Calculated properties

## Ga dangling bond (backed by two As and one O) with Si in place of the Ga near the interface of Al2O3 on Ga-terminated GaAs(001), distance into GaAs from interface 1: 0.7 Å (upper cation-terminated (001) face of GaAs, Al2O3 overlayer)
hybrid DFT (HSE06) results
remark: one site in one model; a hybrid's energy for a metal is a doubtful reference; not checked against measurements
passivation reaction energy (negative if exothermic) exchanging atoms with Si and α-Ga (Fermi level at mid-gap of GaAs): 0.73 eV

## Ga dangling bond (backed by three As) with Si in place of the Ga near the interface of Al2O3 on In0.5Ga0.5As(110), 1.1 Å into the In0.5Ga0.5As from interface 1, its upper (110) face against Al2O3
hybrid DFT (HSE06) results
remark: one site in one model; a hybrid's energy for a metal is a doubtful reference; not checked against measurements
passivation reaction energy (negative if exothermic) exchanging atoms with Si and α-Ga (Fermi level at mid-gap of In0.5Ga0.5As): 1.18 eV